{"formula": "silicon", "case": "(Al(Si)–Au(Si)) defect complex, charge -1, spin 1/2, about Cs symmetry, nucleus: Au with 3 Si at 2.36 to 2.40 Å and 1 Al at 2.53 Å, part of the defect, 2.4 Å from the atom with the most spin", "xc": "r2SCAN on HSE06 geometries", "remark": "transition-metal guests' couplings missed their lab check; the orbital term is left out, and may be large", "isotropic hyperfine parameter a for ¹⁹⁷Au [MHz]": -36.4, "b(¹⁹⁷Au) (A∥ = A_iso + 2b) [MHz]": 17.9}
{"formula": "O vacancy with 2 La in place of 2 Hf beside it near the interface of monoclinic HfO2(001) on amorphous SiO2", "case": "m-HfO₂ side of interface 1, defect-interface separation 0.7 Å", "xc": "HISS", "remark": "one site in one model; a hybrid's energy for a metal is a doubtful reference; not checked against measurements", "passivation reaction energy (negative if exothermic) exchanging atoms with double hcp La and hcp Hf (Fermi level at mid-gap of monoclinic HfO2) [eV]": 0.30}